Calculated properties

| crystal | symmetry | functional | result | experimental value |
|---|---|---|---|---|
| cubic SrAcGaTiO$_{6}$ | F$\bar{4}$3m, #216 | PBE0 | computed least direct gap 5.65 eV; computed band gap with spin-orbit coupling 5.62 eV; density 7.31 g/cm³; energy above competing phases 7 meV/atom | - |
| Be3P2 | P213 | HSE06 | computed least direct gap 2.38 eV | - |
| wurtzite GaAs | P63mc | HSE06 | computed least direct gap 1.44 eV; computed band gap with spin-orbit coupling 1.32 eV | GaAs (cubic, F-43m): band gap 1.42 eV (direct); GaAs (zincblende, F-43m): band gap 1.43 eV |
| orthorhombic ordered Na$_{1.5}$Li$_{1.5}$As | Cmce, #64 | HSE06 | computed least direct gap 1.36 eV | - |
| orthorhombic CdGeSe$_{3}$ | C222, #21 | HSE06 | computed least direct gap 1.89 eV | - |
| tetragonal K$_{2}$ZnSnSe$_{4}$ | P4/nbm, #125 | r²SCAN | computed least direct gap 1.78 eV | - |
| monoclinic Mg$_{3}$As$_{2}$I$_{12}$ | P2/m, #10 | HSE06 | computed least direct gap 2.75 eV; computed band gap with spin-orbit coupling 2.58 eV; density 4.27 g/cm³; energy above competing phases 33 meV/atom | - |
| rhombohedral Li$_{6}$TaTe$_{4}$I$_{3}$ | R3, #146 | HSE06 | computed least direct gap 2.74 eV | - |
| Be2Ga6Sn3B2O20 | P-1 | HSE06 | computed least direct gap 4.48 eV; density 5.81 g/cm³; energy above competing phases 53 meV/atom | - |
| cubic barium metatantalate | Fm$\bar{3}$m, #225 | HSE06 | computed least direct gap 3.43 eV | BaTa2O6 (tetragonal, P4/mbm): band gap 3.8 eV |
| LiCu3Ge2O6 | R-3c | HSE06 | computed least direct gap 2.51 eV | - |
| rhombohedral Li$_{6}$SrBi$_{2}$Te | R3m, #160 | HSE06+D3 | computed least direct gap 2.01 eV; density 5.51 g/cm³; energy above competing phases 22 meV/atom | - |